- Ni3Cu5 (Cmmm): AM05 theoretical bandgap energy 0.00 eV
- Ta2NbTe4 (Pm): PBEsol+DMFT theoretical bandgap energy 0.00 eV
- Cs2CdNiF6 (Fm-3m): r2SCAN (remark: not the ground state) bulk elastic modulus 74 GPa
- Sc5ZrP6 (C2/m), (010) surface, 16.7 Å film: r2SCAN electronic density of states near the Fermi level (within about 0.2 eV) 0.197 states/eV per atom
- Nb5Mo4 (I4/mmm), (101) slab, film thickness 12.1 Å: PBEsol surface energy σ 3.12 J/m²
- TiCrN2 (P-3m1): AM05 (remark: not the ground state) electronic density of states near the Fermi level (within about 0.4 eV) 0.643 states/eV per atom, electron spin polarization in an energy window around E_F 39.40 %, largest atomic spin magnetic moment 2.472 μB
- V7Ru (Im-3m): r2SCAN a-axis lattice constant 5.951 Å
- LiMgN (F-43m), neutral N vacancy, 48-atom supercell, referenced to the pure elements: r2SCAN (remark: doubtful) defect formation enthalpy ΔH_f 5.17 eV
- Y5AuSe4 (I4/m): PBEsol min. optical phonon freq. at Γ (imag. as negative) 67.03 1/cm
- LaNi8P2 (C2/m), neutral Ni vacancy (next to 9 Ni and 2 P), 33-atom supercell, referenced to the pure elements: HSE06 (remark: doubtful: it includes the strain energy of another functional's geometry) defect formation enthalpy ΔH_f 1.20 eV
- Pt2Pd9Cu (P4/mmm), neutral N interstitial, 48-atom supercell, referenced to the pure elements: r2SCAN+SOC (remark: doubtful: it includes the strain energy of another functional's geometry) defect formation enthalpy ΔH_f 1.72 eV
- LaMnSiN (P4/nmm), neutral B interstitial, 32 atoms per supercell: WC electronic density of states near the Fermi level (within about 0.4 eV) 0.461 states/eV per atom, electron spin polarization in an energy window around E_F 3.37 %, total spin moment per cell 12.89 μB, largest atomic spin magnetic moment 1.869 μB